Computed values

compound & space group & case & method & remark & result \\
\hline
AuCuSc & Cmcm, no. 63 & - & PET-OMat-S (machine-learned potential) & without LO-TO splitting & highest zone-center phonon frequency 216 cm-1 \\
BIn$_{3}$N$_{2}$P$_{2}$ & P$\bar{4}$m2, no. 115 & biaxial ε$_{∥}$ = +1.5%, (001) plane & HISS+SOC & doubtful & calculated band gap 0.21 eV \\